Computed values

| crystal | space group | system | theory | remark | mean electron mass [electron masses] | experimental value |
|---|---|---|---|---|---|---|
| trigonal MgGeZnO3 | P3m1, no. 156 | with the lattice vectors of MgCdZnO3 | DFT-r2SCAN | - | 0.52 | - |
| PbGeS2 | Pmc21 | - | r2SCAN+rVV10 | - | 0.34 | - |
| orthorhombic In2GaP3 (indium gallium phosphide) | Imm2, no. 44 | +0.8% [010] uniaxial strain | DFT-PBE | - | 0.07 | - |
| LuGa3O6 | Cm | - | DFT-PBEsol | - | 0.26 | - |
| alpha-Si3N4 | - | - | vdW-DF-cx | - | 0.67 | Si3N4 (amorphous): electron mass = 0.5 m_e (film, approximate value) |
| hexagonal BN | P63/mmc, no. 194 | -0.5% (0001) biaxial strain | non-SCC DFTB+LJ (tight binding) | - | 0.59 | - |
| trigonal MgZn5O6 (magnesium zinc oxide) | P-3m1, no. 164 | - | DFT-PBE | - | 0.20 | - |
| rhombohedral GeSi6 | R3m, no. 160 | +1% (0001) biaxial strain | DFT-PBEsol | - | 0.27 | - |
| monoclinic Ge2Bi2Se5 | Cm, no. 8 | - | GLLB-SC | - | 0.20 | - |
| monoclinic Cd3Ga2SnO8 (cadmium gallium tin oxide) | Cm, no. 8 | -1% (100) biaxial strain | PBE+D3(BJ) | - | 0.13 | - |
| cubic WO3 | - | - | DFT-PBE | doubtful | 0.25 | WO3 (P21/c): electron mass = 0.9 m_e (298 K, approximate value) |
| monoclinic Li4Nb3Mn3Te2O16 | Cm, no. 8 | +1.2% [010] uniaxial strain | DFT-r2SCAN | not the ground state | 2.30 | - |
| monoclinic Si3Ge3N8 | Pm, no. 6 | -2.25% (001) biaxial strain | DFT-PBE | - | 0.47 | - |
| W4S5Se3 | P3m1 | -3% biaxial strain in the (0001) plane, other dimensions held | AM05 | - | 0.49 | - |
| orthorhombic W3MoSe6Te2 | Pmm2, no. 25 | - | DFT (LDA) | - | 0.63 | - |
| rhombohedral Na2TaNbO6 (sodium tantalum niobium oxide) | R-3, no. 148 | [0001] axis strained by -3%, remaining dimensions unchanged | DFT (LDA) | doubtful | 0.49 | - |